Calculated properties

barium sulphate (I$\bar{4}$) was studied in HSE06 hybrid DFT, where its theoretical least direct gap equals 7.65 eV and its theoretical band gap with spin-orbit coupling equals 7.37 eV. SrGeO$_{2}$ (P2$_{1}$/m) was studied in r2SCAN meta-GGA, where its theoretical least direct gap equals 1.20 eV. Na$_{3}$V$_{5}$O$_{12}$ (P$\bar{1}$) was studied in r2SCAN+U, where its theoretical least direct gap equals 1.02 eV. Within HSE06 hybrid DFT, K$_{2}$Gd$_{3}$YCl$_{8}$ (P$\bar{1}$) is found to have a theoretical least direct gap of 1.24 eV. AgGa$_{4}$P$_{3}$Se$_{2}$ (C2/c) was studied in r2SCAN+rVV10, where its theoretical least direct gap equals 0.76 eV. La$_{2}$Co$_{2}$S$_{5}$ (Pnma) was studied in r2SCAN+rVV10, where its theoretical least direct gap equals 0.97 eV. BaZn$_{4}$O$_{5}$ (Pca2$_{1}$) was studied in r2SCAN meta-GGA, where its theoretical least direct gap equals 1.38 eV. BaW$_{2}$O$_{7}$ (P2$_{1}$/c) was studied in r2SCAN meta-GGA, where its theoretical least direct gap equals 3.30 eV. Cu$_{2}$FeGaS$_{4}$ (I$\bar{4}$2m) was studied in HSEsol, where its theoretical least direct gap equals 1.38 eV, its theoretical band gap with spin-orbit coupling equals 1.29 eV, its density equals 4.34 g/cm³ and its energy above competing phases equals 27 meV/atom. Within HSE06 hybrid DFT, Ni4Co3V9B18N18Cl32 (P3m1) is found to have a theoretical least direct gap of 2.29 eV. MgScNb$_{2}$N$_{5}$ (P2/m) was studied in r2SCAN meta-GGA, where its theoretical least direct gap equals 1.86 eV. ordered W$_{0.5}$Mo$_{0.5}$N$_{2}$ (Pm$\bar{3}$n) (no spin) was studied in r2SCAN meta-GGA, where its theoretical least direct gap equals 0.72 eV. Within r2SCAN+rVV10, HfO(CO$_{3}$) (P2$_{1}$/c) (no spin) is found to have a theoretical least direct gap of 5.22 eV. Within r2SCAN meta-GGA, CuMgGe$_{3}$N$_{5}$ (P222$_{1}$) is found to have a theoretical least direct gap of 0.31 eV. Within HSE06 hybrid DFT, strontium diiodide (Fm$\bar{3}$m) is found to have a theoretical least direct gap of 4.06 eV. Within HSE06 hybrid DFT, Cs2ZnSn (I41/amd) is found to have a theoretical least direct gap of 0.35 eV and a theoretical band gap with spin-orbit coupling of 0.33 eV.